Calculated properties

At the isotropic Eliashberg theory in PBEsol level, CuAl5 (P4/mmm) shows an isotropic Migdal–Eliashberg critical temperature of 0.5 K.
According to isotropic Eliashberg theory in r²SCAN, Er$_2$CuGa (No. 123) has an isotropic Migdal–Eliashberg critical temperature of 0.6 K.
At the isotropic Eliashberg theory in r²SCAN level, Zr$_4$N$_5$ (No. 12) shows an isotropic Migdal–Eliashberg critical temperature of 8.0 K.
At the isotropic Eliashberg theory in r²SCAN level, Lu3CO2 (C2/c) shows an isotropic Migdal–Eliashberg critical temperature of 0.1 K.
According to isotropic Eliashberg theory in PBEsol, Zr$_3$TiN$_4$ (No. 166) has an isotropic Migdal–Eliashberg critical temperature of 8.6 K.
At the Eliashberg theory (on r²SCAN's linear response, with PBEsol's spin-orbit correction) level, W$_2$Si (No. 140) (spin-orbit: if heavy) shows an isotropic Migdal–Eliashberg critical temperature of 2.9 K, a T$_c$ (anisotropic Eliashberg, r2SCAN, any SOC correction included) of 3.0 K, a λ of 0.60, an α²F-weighted log-average phonon energy from r2SCAN, including any correction for SOC of 16.7 meV, an electronic heat capacity coefficient calculated with r2SCAN, after any correction for spin-orbit interaction of 6.02 mJ/(mol K²) and a clean-limit λ$_L$ (r2SCAN, SOC-corrected where applicable) of 46 nm.
According to isotropic Eliashberg theory in r²SCAN, Ti$_2$Mo$_2$C$_3$ (No. 12) has an isotropic Migdal–Eliashberg critical temperature of 0.2 K.
At the isotropic Eliashberg theory in PBEsol level, CdSc$_8$S$_4$ (No. 87) shows an isotropic Migdal–Eliashberg critical temperature of 0.2 K.
According to isotropic Eliashberg theory in r²SCAN, SrGaGe (No. 194) has an isotropic Migdal–Eliashberg critical temperature of 3.5 K.
At the isotropic Eliashberg theory in r²SCAN level, LiBa4Ag3 (Pmm2) shows an isotropic Migdal–Eliashberg critical temperature of 0.0 K.
According to isotropic Eliashberg theory in r²SCAN, BaSn$_3$ (No. 194) has an isotropic Migdal–Eliashberg critical temperature of 2.6 K.
According to isotropic Eliashberg theory in r²SCAN, TiCuGa$_2$ (No. 123) has an isotropic Migdal–Eliashberg critical temperature of 0.0 K.